Computed values

## subsurface interstitial F under the Si-terminated NiSi2(111) surface, the most weakly bound atom of an adsorbed layer of 9.8 F atoms/nm² (5 per cell), with the others left on the surface, most stable site 2.58 to 5.16 Å deep
rev-vdW-DF2 results
wavenumber ν̃ of the lowest of three localised fluorine vibrations in a static lattice: 140 cm-1
wavenumber ν̃ of the second highest of three localised fluorine vibrations in a static lattice: 167 cm-1
frozen-host frequency of the hardest of the three vibrational modes of the fluorine atom: 205 cm-1

## HCHO on I-precovered Mo(110) (6.2 I/nm²), A = 1.12 nm²
rev-vdW-DF2 results
net adsorbate charge (Bader partitioning of the electron density): -0.88 e
change in surface work function after adsorption: -0.05 eV
highest-frequency harmonic mode of the adsorbate: 3062 cm-1

## the reaction N2H4* → 2 NH2* on Ru(0001) precovered with 11.8 F per nm², 1.02 nm² cell
r2SCAN+rVV10//rev-vdW-DF2 results
remark: the same calculation in rev-vdW-DF2 missed its lab check on clean surfaces' barriers; any barrier to entering the layer is left out
Ea,app (from the gas-phase reactant): -1.51 eV

## the aqueous cleavage of the Si-O bond of SiF3-OSi(OH)3 (a cluster model of SiO2) by water, 4 further explicit waters, in pure water, associative path
r2SCAN-D4/SMD//B3LYP-D4 results
remark: this method missed its lab check; the change with temperature is unreliable
decadic logarithm of the Eyring–Polanyi rate per bond in s⁻¹ at 80 °C in neat water: 6.8
decadic logarithm of the Eyring–Polanyi rate per bond in s⁻¹ at 160 °C in neat water: 6.1